{"formula": "clean RuAl(110)", "case": "C atom (bonded to H and 2 C, and to Ru of the surface; one of 2 alike) of intact adsorbed thiophene, adsorbed at an areal density of 1.00/nm²", "xc": "PBEsol ΔSCF on r2SCAN+rVV10 geometries", "remark": "not checked against measurements; at best metastable, as a reacted form is lower", "core-level C 1s binding-energy shift (relative to C bonded to H and 2 C in gaseous thiophene, after adding the adsorbate-free surface's work function) [eV]": -1.44}
{"formula": "dried a-SiO2 slab with a free OH coverage of 1.4 nm⁻² and strained Si exposed at the surface", "case": "C atom (in C6H16NSi; bonded to 3 H and C; one of 4 alike) of reacted SiH3(NiPr2) (split into C6H16NSi (on O) and H (on Si)), adsorbed at an areal density of 0.69/nm²", "xc": "PBEsol ΔSCF on r2SCAN+rVV10 geometries", "remark": "not checked against measurements; one small patch, and a learned potential made the glass; the surface is metastable, as it has a lower form; other products may be lower", "core-level C 1s binding-energy shift (relative to C bonded to 3 H and C in gaseous SiH3(NiPr2)) [eV]": -0.20}
{"formula": "Ru(0001) with one hcp-bound O atom per four top-layer Ru atoms (2×2 periodicity)", "case": "C atom (in CH3Al; bonded to 3 H and Al) of reacted AlHMe2 (split into CH4Al (on O and Ru) and CH3 (on Ru)), adsorbed at an areal density of 0.99/nm²", "xc": "PBEsol ΔSCF on r2SCAN+rVV10 geometries", "remark": "not checked against measurements; other products may be lower; the hole is probably overscreened in this small cell", "core-level C 1s binding-energy shift (relative to C bonded to 3 H and Al in gaseous AlHMe2, after adding the adsorbate-free surface's work function) [eV]": -0.62}
{"formula": "(111) surface of iridium with 25% of its fcc hollows occupied by oxygen in a 2×2 superstructure", "case": "C atom (bonded to O and Mo; one of 4 alike) of intact adsorbed Mo(CO)6, adsorbed at an areal density of 0.98/nm²", "xc": "r2SCAN ΔSCF on r2SCAN+rVV10 geometries", "remark": "not checked against measurements; partly dissociated, with a bond stretched by over 18%; at best metastable, as a reacted form is lower; a bond of the surface opens", "core-level C 1s binding-energy shift (relative to C bonded to O and Mo in gaseous hexacarbonylmolybdenum, after adding the adsorbate-free surface's work function) [eV]": -1.55, "initial-state part of the C 1s shift (relative to C bonded to O and Mo in gaseous hexacarbonylmolybdenum, after adding the adsorbate-free surface's work function) [eV]": 0.60, "final-state (screening) part of the C 1s shift (relative to C bonded to O and Mo in gaseous hexacarbonylmolybdenum, after adding the adsorbate-free surface's work function) [eV]": -2.15}